## AgRuTi4 (space group P4/mmm)
r2SCAN meta-GGA results
elongation of the equilibrium shape: 1
flatness of the equilibrium shape: 1.44
share of the equilibrium shape on its main form of face: 29.9 %
mean surface energy of the equilibrium shape: 1.97 J/m²
formation energy of a 5 nm particle: -0.035 eV per atom
sphericity of the equilibrium shape: 0.92